Computed values

an α-In2Se3-type monolayer of GaInSe3 (Se-Ga-Se-In-Se from the bottom), relaxed from a polar start, fourfold metal below and sixfold above
functional: HSE06 on r2SCAN+rVV10 geometries
remark: not checked against measurements
2D polarization P_z (+z upward, normal to the layers): -12.72 pC/m
electrostatic potential difference (top vacuum minus bottom vacuum): -1.436 V